Simulation summary

1. Y2ZnSe4 (yttrium zinc selenide) [Fd-3m], holes in the valence band: r²SCAN with spin–orbit coupling (remark: The undoped crystal's own electrons and holes change the coefficient by 10 μV/K or more up to 10¹⁸ per cm³ at 600 K and up to 10¹⁹ at 900 K, and the second set's often at heavier doping and lower temperature too. Those values, of which some even have their sign reversed, hang on the gap, and on giving electrons and holes the same relaxation time. r2SCAN usually makes a gap too narrow. HSE06 gives these bands a gap of 0.91 eV) maximum PF/τ at room temperature 6.1 ×10¹⁰ W/(m K² s), maximum PF/τ at 600 K 16 ×10¹⁰ W/(m K² s), maximum PF/τ at 900 K 28 ×10¹⁰ W/(m K² s)
2. α-BaZn2As2, holes in the valence band: HSE06 with spin–orbit coupling S (900 K, doping 1e+18 cm⁻³) 310 μV/K, S (900 K, doping 1e+19 cm⁻³) 373 μV/K, S (900 K, doping 1e+20 cm⁻³) 205 μV/K, S (900 K, doping 1e+21 cm⁻³) 77 μV/K